[LAK on r2SCAN geometries] amorphous In-Ga-Zn oxide (In:Ga:Zn = 5:1:6), H atom (neighbours Ga at 1.65 Å (which has 3 O), In at 1.88 Å (4 O); nearest O at 2.72 and 2.77 Å) at an O vacancy holding two H (charge +1; as two H on metals; the missing O was bonded to 2 In and 1 Ga; nearest metals Ga at 1.7 Å, In at 2.1 Å, Zn at 3.1 Å, In at 3.3 Å and Zn at 3.3 Å) (remark: a learned potential made the glass; the structure isn't a minimum in HSE06; this form is never the stable one in HSE06): local s spin magnetization inside the PAW sphere = 0.000 electrons
[r²SCAN] non-crystalline In-Zn oxide of metal composition In:Zn = 1:5, In atom (neighbours O at 2.03, 2.12, 2.14 and 2.21 Å; nearest metal Zn at 3.01 Å; 1.99 Å from the defect) with the most spin in its sphere at an O vacancy (charge +1; the missing O was bonded to 1 In and 3 Zn; nearest metals Zn at 2.0 Å, In at 2.0 Å, Zn at 2.3 Å, Zn at 2.4 Å and Zn at 3.6 Å) (remark: a learned potential made the glass; this form is never the stable one in HSE06): local s spin magnetization inside the PAW sphere = 0.034 electrons, spin-up minus spin-down p occupancy of the atom's PAW sphere = 0.041 electrons, d-orbital spin population in the atom's PAW sphere = 0.009 electrons
[LAK on r2SCAN geometries] low-density amorphous structure of InGaZnO4 at 5.53 grams per cubic centimetre, O atom (neighbours In at 2.07 Å (which has 4 O), In at 2.13 Å (5 O), In at 2.13 Å (5 O); 2.58 Å from the defect) at an O vacancy holding one H (charge 0; as H on metal; the missing O was bonded to 3 In and 1 Ga; nearest metals In at 1.9 Å, Zn at 2.1 Å, In at 2.3 Å, Ga at 3.0 Å and Ga at 3.5 Å) (remark: a learned potential made the glass; this form is never the stable one in HSE06): local s spin magnetization inside the PAW sphere = 0.010 electrons, spin-up minus spin-down p occupancy of the atom's PAW sphere = 0.056 electrons
[LAK on r2SCAN geometries] a-InGaZnO (In:Ga:Zn = 5:1:3), In atom (neighbours O at 2.12, 2.12, 2.13, 2.18, 2.39 and 2.50 Å; nearest metal Zn at 3.01 Å; 5.82 Å from the defect) at an O vacancy holding one H (charge 0; as H on metal; the missing O was bonded to 2 In, 1 Ga and 1 Zn; nearest metals Ga at 2.0 Å, In at 2.1 Å, In at 2.2 Å, Zn at 2.4 Å and In at 3.4 Å) (remark: a learned potential made the glass; this form is never the stable one in HSE06): local s spin magnetization inside the PAW sphere = 0.001 electrons, spin-up minus spin-down p occupancy of the atom's PAW sphere = 0.001 electrons, d-orbital spin population in the atom's PAW sphere = 0.000 electrons